DFT results

According to ωB97M-V//r²SCAN+rVV10, the reaction MoOF3* + H2 → MoHOF2* + HF on model SiOCH surface (methylated a-SiO2, 2.8 Si-CH3 and 1.4 OH per nm²) bearing O-MoOF3* formed from O-H* and MoOF4 with release of HF (simulation cell cross-section 1.45 nm²) (remark: not checked against measurements; one patch of a glass that a learned potential made; the reference surface relaxed to a lower form; the slab may have a lower form) has an energy barrier with respect to the adsorbed state of 1.63 eV, a transition-state energy relative to the separated reactants of 1.51 eV, a ΔEr for forming the adsorbed products from the non-interacting reactants of 0.42 eV, a reaction energy from the separated reactants to the separated products of 1.04 eV and an E_des of the gaseous product of 0.61 eV.
At the r²SCAN+rVV10 level, the reaction Cl* + Si2H6 → SiH3* + SiH3Cl on Si(100)-(2×1) with two Cl per dimer, one on each dimer atom (simulation cell cross-section 1.18 nm²) (remark: this method missed its lab check on barriers; a higher saddle may lie on the way; a lower, reacted state exists; the saddle covers only part of the step) shows an energy barrier with respect to the adsorbed state of 2.37 eV.